compound, space group, theory, ΔHf [eV per atom]
La8Sc2In, "C2/m, monoclinic", r2SCAN meta-GGA, -0.09
PdSbO4, Cmmm, r2SCAN meta-GGA, -1.02
RbLiHgTe2, I-4m2, r²SCAN+rVV10, -0.88
Ca2Zn, I4/mcm, r2SCAN meta-GGA, -0.16